DFT results

the SnCd3Se4 (100) surface (I-42m, No. 121) (6.2 Å slab) was studied in HISS, where its calculated smallest direct gap equals 1.933 eV.

A thin film exposing the (100) face of Ni4Pd4Rh (about 8 Å thick, orientation given in the ordered crystal's axes, with gold in place of the outermost nickel) was studied in HSE06 hybrid DFT, where its work function equals 5.1 eV.

Within DD-r²SCANH, the point defect Se(Te) in RhTe6Br3 (R-3c, No. 167) (4.17% Se-doped) is found to have a calculated widest gap near the Fermi level of 1.785 eV and a calculated gap between filled and empty levels of 1.785 eV.

Within PBEsol+SOC, the iron tetranitride (110) surface (P-1, No. 2) (3.6 Å slab) is found to have a magnetic moment of 0.4 μB per atom.

Within r²SCAN+D3(BJ)-ATM, SrVO3 (P21/m) is found to have a largest spin moment on one atom of 0.807 μB.

The point defect S(N) in TaYN2 (R-3m, No. 166) (1 out of 14) was studied in optB88-vdW, where its density of states within about 0.4 eV of the Fermi level equals 0.340 states/eV per atom.

Within DFT (PBEsol), the neutral point defect V(La) (next to 1 La, 12 Ni and 3 Y) in Ni8YLa3 (Cm, No. 8) (36-atom host supercell, chemical potentials taken from the elemental phases) is found to have a formation energy of 0.3 eV.

Mg2Ba2Sb2O (P63/mmc, No. 194) was studied in M06-2X, where its calculated widest gap near the Fermi level equals 3.313 eV and its calculated gap between filled and empty levels equals 3.313 eV.

The point defect Ti(Sb) in a sheet of SbBO3 (1 out of 6) was studied in HSE06 hybrid DFT (remark: doubtful), where its ionization energy equals 5.2 eV.

Within HSE06 hybrid DFT, Hf substituting for Ta in TaNb3W3Mo (R3m) (1 in 4) is found to have a density of states within about 0.4 eV of the Fermi level of 0.667 states/eV per atom.

Zr4NiGa (P4/mcc) was studied in DFT-LDA, where its density of states within about 0.4 eV of the Fermi level equals 1.270 states/eV per atom.

Within mBEEF, a thin film exposing the (001) face of AuTa4 (~11 Å slab cut parallel to {110} of the cubic parent structure, with V occupying the outermost Ta sites) is found to have a work function of 4.3 eV.